HISS + one-dimensional multiphonon theory with HSE06 coupling predicts that interstitial F in InGaZnO4 in P2/m (with its cations ordered, net spin 1 μB at charge 0 and 0 μB at charge -1) (remark: one vibration describes it poorly; other routes probably dominate; such values missed their lab check badly, and real capture can be far faster) has a direct NMP electron capture cross section, 300 K, charge state 0 of 2e-17 cm².

HISS + one-dimensional multiphonon theory with HSE06 coupling predicts that a carbon monovacancy in 4H-SiC in P6_3mc, No. 186 (C(k) site, total magnetization 0 μ_B (q = +2) and 1 μ_B (q = +1)) (remark: the carrier changes its orbital on the way; such values missed their lab check badly, and real capture can be far faster) has a σp(T = 300 K) for direct multiphonon capture of a hole at a defect of charge +1 of 9.7e-23 cm².

DD-r2SCAN + one-dimensional multiphonon theory with HSE06 coupling predicts that a nitrogen-on-gallium antisite in wurtzite GaN in P6_3mc, No. 186 (overall spin moment 0 μB when the defect charge is +2, 1 μB when it is +1, metastable arrangement when it is +1) (remark: a lower electronic state was found; other routes probably dominate; such values missed their lab check badly, and real capture can be far faster) has a direct NMP electron capture cross section, 300 K, charge state +2 of 9.2e-22 cm².

HSE06 + one-dimensional multiphonon theory gives N on O's site in monoclinic HfO2 in P21/c (on the O site with 3 Hf neighbours at a mean 2.08 Å, net spin 1 μB at charge +2 and 0 μB at charge +1, in a metastable form at charge +2) (remark: one charge is never the lowest (negative U); the host also self-traps holes; from an extrapolated curve; such values missed their lab check badly, and real capture can be far faster) a σp(T = 300 K) for direct multiphonon capture of a hole at a defect of charge +1 of 1e-17 cm², a σp(T = 150 K) for direct multiphonon capture of a hole at a defect of charge +1 of 1.4e-18 cm², a σp(T = 450 K) for direct multiphonon capture of a hole at a defect of charge +1 of 2.5e-17 cm², a nonradiative hole capture coefficient at room temperature, direct multiphonon emission, for a centre initially in charge state +1 of 6.7e-11 cm³/s and an Ea of the hole-capture cross-section σp(T) around 300 K (initial charge state q = +1) of 0.06 eV.

r2SCAN + one-dimensional multiphonon theory with HSE06 coupling gives a hydrogen interstitial in α-Al2O3 (total magnetic moment 0 μB for q = +1 and 1 μB for q = 0) (remark: one charge is never the lowest (negative U); one vibration describes it poorly; from an extrapolated curve; other routes probably dominate; such values missed their lab check badly, and real capture can be far faster) a direct NMP electron capture cross section, 300 K, charge state +1 of 2.4e-18 cm².

DD-r2SCAN + one-dimensional multiphonon theory with HSE06 coupling gives interstitial Si in β-Si3N4 in P63/m (net spin 1 μB at charge -3 and 0 μB at charge -4, in a metastable form at charge -3) (remark: an unsure charge correction; the repulsion is overstated; such values missed their lab check badly, and real capture can be far faster) a direct NMP electron capture cross section, 300 K, charge state -3 of 8.7e-23 cm².

r2SCAN + one-dimensional multiphonon theory with HSE06 coupling gives a copper interstitial in diamond cubic Si in Fd-3m, No. 227 (total magnetic moment 0 μB for q = +1 and 1 μB for q = 0) (remark: depends on the cell's size; other routes probably dominate; such values missed their lab check badly, and real capture can be far faster) a direct NMP electron capture cross section, 300 K, charge state +1 of 2.1e-15 cm².

r2SCAN + one-dimensional multiphonon theory with HSE06 coupling gives substitutional gold on the indium site in cubic InP in F-43m, No. 216 (total magnetic moment 1 μB for q = -1 and 0 μB for q = -2) (remark: from an extrapolated curve; other routes probably dominate; such values missed their lab check badly, and real capture can be far faster) a σp(T = 300 K) for direct multiphonon capture of a hole at a defect of charge -2 of 3.5e-21 cm².